Calculated properties

formula	space group	measured	functional	enthalpy of formation [eV atom⁻¹]
RbAl2Br8	C2/m	-	r2SCAN+rVV10	-1.24
La2Ir3ZnGa4	P-4m2	-	r2SCAN	-0.71
tetragonal RhIr2Zn5	I4/mmm, no. 139	-	r2SCAN	-0.31
monoclinic FrKMnBr4	P2_1/m, no. 11	-	r2SCAN+U+rVV10	-1.68
orthorhombic CsCoScSe3	Cmcm, no. 63	-	r2SCAN+rVV10	-1.38
rhombohedral Sr2YBiO6	R-3, no. 148	-	r2SCAN	-2.65
tetragonal Pd9Zn2Sb	P4/mmm, no. 123	-	r2SCAN	-0.34
ScHfRu	Amm2	-	r2SCAN	-0.49
tetragonal Ba2NbS4	I4/mmm, no. 139	-	r2SCAN+rVV10	-1.95
orthorhombic Ca3Ti2O7	Cmcm, no. 63	Ca3Ti2O7 (Cmc21): formation enthalpy -3950.5 kJ/mol, or -3.412 eV/atom (298 K)	r2SCAN	-3.39
trigonal AgRhAsO6	P-31c, no. 163	-	r2SCAN	-0.77
triclinic C14H26CdN2O12	P-1, no. 2	-	r2SCAN+rVV10	-0.62